Computed values

Formula & Symmetry & Case & Functional & Distance from the As atom to its nearest neighbour, O (charge +7) [Å] & Displacement of the As atom from the lattice site (charge +7) [Å] & Distance from the As atom to its nearest neighbour, O (charge +5) [Å] & Displacement of the As atom from the lattice site (charge +5) [Å] & Distance from the As atom to its nearest neighbour, O (charge +3) [Å] & Displacement of the As atom from the lattice site (charge +3) [Å] \\
\hline
Aurivillius-phase SrBi2Ta2O9 & Cmc21 & As on O's site, on the 8b site with 1 Ta neighbours at a mean 1.89 Å & DFT-r2SCAN & 1.69 & 1.64 & 1.74 & 1.04 & 1.79 & 1.23 \\